| Crystal | Symmetry | Method | Remark | Result |
|---|---|---|---|---|
| ErTlSe₂ | R-3m | r2SCAN + SOC | - | relaxation-time-normalized electrical conductivity of the undoped crystal parallel to the a axis at 900 K 0.0023 ×10¹⁸ per Ω m s; σ_c/τ (undoped, 900 K) 0.0050 ×10¹⁸ per Ω m s |
| cubic Ag₂O | Pn-3m | r2SCAN + SOC | The undoped crystal's own electrons and holes change the coefficient by 10 μV/K or more up to 10¹⁹ per cm³ at 300 K, up to 10²⁰ at 600 K and up to 10²⁰ at 900 K, and the second set's often at heavier doping and lower temperature too. Those values, of which some even have their sign reversed, hang on the gap, and on giving electrons and holes the same relaxation time. r2SCAN usually makes a gap too narrow. HSE06 gives these bands a gap of 0.99 eV | σ/τ at zero doping and T = 300 K 0.13 ×10¹⁸ per Ω m s; σ/τ at zero doping and T = 600 K 1.0 ×10¹⁸ per Ω m s; σ/τ at zero doping and T = 900 K 2.8 ×10¹⁸ per Ω m s |
| SbSiTe₃ | R-3 | HSE06 + SOC | - | relaxation-time-normalized electrical conductivity of the undoped crystal parallel to the a axis at 600 K 0.0067 ×10¹⁸ per Ω m s; relaxation-time-normalized electrical conductivity of the undoped crystal parallel to the a axis at 900 K 0.11 ×10¹⁸ per Ω m s; σ_c/τ (undoped, 600 K) 0.0029 ×10¹⁸ per Ω m s; σ_c/τ (undoped, 900 K) 0.052 ×10¹⁸ per Ω m s |
| AuS | C2/m | r2SCAN + SOC | The undoped crystal's own electrons and holes change the coefficient by 10 μV/K or more up to 10¹⁸ per cm³ at 600 K and up to 10¹⁹ at 900 K, and the second set's often at heavier doping and lower temperature too. Those values, of which some even have their sign reversed, hang on the gap, and on giving electrons and holes the same relaxation time. r2SCAN usually makes a gap too narrow. HSE06 gives these bands a gap of 1.00 eV | largest principal value of the undoped σ/τ tensor at room temperature 0.00011 ×10¹⁸ per Ω m s; largest principal value of the undoped σ/τ tensor at 600 K 0.071 ×10¹⁸ per Ω m s; largest principal value of the undoped σ/τ tensor at 900 K 0.77 ×10¹⁸ per Ω m s; σ/τ (no doping, second principal direction, T = 300 K) 8.8e-05 ×10¹⁸ per Ω m s; σ/τ (no doping, second principal direction, T = 600 K) 0.061 ×10¹⁸ per Ω m s; σ/τ (no doping, second principal direction, T = 900 K) 0.70 ×10¹⁸ per Ω m s |
| Ga₃ZnON₃ | P1 | r2SCAN + SOC | - | σ/τ at zero doping and T = 900 K 0.00025 ×10¹⁸ per Ω m s |
| PtGeSe3 | C2/m | HSE06 + SOC | - | largest principal value of the undoped σ/τ tensor at 900 K 0.0013 ×10¹⁸ per Ω m s; σ/τ (no doping, second principal direction, T = 900 K) 0.0011 ×10¹⁸ per Ω m s; undoped conductivity-to-relaxation-time ratio in the third most conductive principal direction at 900 K 0.00095 ×10¹⁸ per Ω m s |
| BiAlCdTe | R3m | r2SCAN + SOC | The undoped crystal's own electrons and holes change the coefficient by 10 μV/K or more up to 10¹⁸ per cm³ at 300 K, up to 10¹⁹ at 600 K and up to 10¹⁹ at 900 K, and the second set's often at heavier doping and lower temperature too. Those values, of which some even have their sign reversed, hang on the gap, and on giving electrons and holes the same relaxation time. r2SCAN can close a real gap. HSE06 gives these bands a gap of 0.08 eV | relaxation-time-normalized electrical conductivity of the undoped crystal parallel to the a axis at room temperature 0.43 ×10¹⁸ per Ω m s; relaxation-time-normalized electrical conductivity of the undoped crystal parallel to the a axis at 600 K 1.1 ×10¹⁸ per Ω m s; relaxation-time-normalized electrical conductivity of the undoped crystal parallel to the a axis at 900 K 2.0 ×10¹⁸ per Ω m s; σ_c/τ (undoped, 300 K) 0.11 ×10¹⁸ per Ω m s; σ_c/τ (undoped, 600 K) 0.35 ×10¹⁸ per Ω m s; σ_c/τ (undoped, 900 K) 0.70 ×10¹⁸ per Ω m s |
| SnPtSe₄ | P2/m | r2SCAN + SOC | The undoped crystal's own electrons and holes change the coefficient by 10 μV/K or more up to 10¹⁸ per cm³ at 600 K and up to 10¹⁹ at 900 K, and the second set's often at heavier doping and lower temperature too. Those values hang on the gap, and on giving electrons and holes the same relaxation time. r2SCAN usually makes a gap too narrow. HSE06 gives these bands a gap of 0.86 eV | largest principal value of the undoped σ/τ tensor at room temperature 0.00026 ×10¹⁸ per Ω m s; largest principal value of the undoped σ/τ tensor at 600 K 0.12 ×10¹⁸ per Ω m s; largest principal value of the undoped σ/τ tensor at 900 K 1.1 ×10¹⁸ per Ω m s; σ/τ (no doping, second principal direction, T = 300 K) 9e-05 ×10¹⁸ per Ω m s; σ/τ (no doping, second principal direction, T = 600 K) 0.043 ×10¹⁸ per Ω m s; σ/τ (no doping, second principal direction, T = 900 K) 0.41 ×10¹⁸ per Ω m s |
| TiHf₂Mg₃N₆ | C2/m | r2SCAN + SOC | The undoped crystal's own electrons and holes change the coefficient by 10 μV/K or more up to 10¹⁸ per cm³ at 900 K, and the second set's often at heavier doping and lower temperature too. Those values hang on the gap, and on giving electrons and holes the same relaxation time. r2SCAN usually makes a gap too narrow. HSE06 gives these bands a gap of 1.73 eV | largest principal value of the undoped σ/τ tensor at 600 K 0.00027 ×10¹⁸ per Ω m s; largest principal value of the undoped σ/τ tensor at 900 K 0.019 ×10¹⁸ per Ω m s; σ/τ (no doping, second principal direction, T = 600 K) 0.00022 ×10¹⁸ per Ω m s; σ/τ (no doping, second principal direction, T = 900 K) 0.015 ×10¹⁸ per Ω m s; undoped conductivity-to-relaxation-time ratio in the third most conductive principal direction at 600 K 0.00015 ×10¹⁸ per Ω m s; undoped conductivity-to-relaxation-time ratio in the third most conductive principal direction at 900 K 0.011 ×10¹⁸ per Ω m s |
| SnCaSr | Pnma | HSE06 + SOC | - | relaxation-time-normalized electrical conductivity of the undoped crystal parallel to the a axis at room temperature 7.6e-06 ×10¹⁸ per Ω m s; relaxation-time-normalized electrical conductivity of the undoped crystal parallel to the a axis at 600 K 0.0098 ×10¹⁸ per Ω m s; relaxation-time-normalized electrical conductivity of the undoped crystal parallel to the a axis at 900 K 0.14 ×10¹⁸ per Ω m s; intrinsic σ/τ along b at room temperature 1.1e-05 ×10¹⁸ per Ω m s; intrinsic σ/τ along b at 600 K 0.015 ×10¹⁸ per Ω m s; intrinsic σ/τ along b at 900 K 0.21 ×10¹⁸ per Ω m s |
| NiLi₂O₃ | C2/m | r2SCAN+U + SOC | - | σ/τ at zero doping and T = 900 K 0.00052 ×10¹⁸ per Ω m s |
| rock-salt SrPo | - | r2SCAN + SOC | - | σ/τ at zero doping and T = 600 K 6e-05 ×10¹⁸ per Ω m s; σ/τ at zero doping and T = 900 K 0.0052 ×10¹⁸ per Ω m s |